Calculated properties

## amorphous SiO$_2$ with 4.1 OH groups/nm², surface O atom (bonded to Si, and to Si of the adsorbate; 0.4 Å below the adsorbate-free surface's top heavy atom) beside the adsorbed product of the step O-Si(nPr)(OMe)2* + H2O → O-Si(nPr)(OH)(OMe)* + MeOH (earlier: Si(nPr)(OMe)3 binds at O-H and loses OMe as MeOH), surface coverage 0.69 nm⁻²
HSE06 ΔSCF on r²SCAN+rVV10 geometries results
remark: its lab check passed, but had no case like this; one small patch, and a learned potential made the glass; the surface is metastable, as it has a lower form; the product may have lower forms
O 1s XPS binding energy referred to the vacuum level of the surface before adsorption and calibrated to a single measured peak: 537.73 eV
binding energy offset of the oxygen 1s photoemission peak from the substrate's own peak: -0.44 eV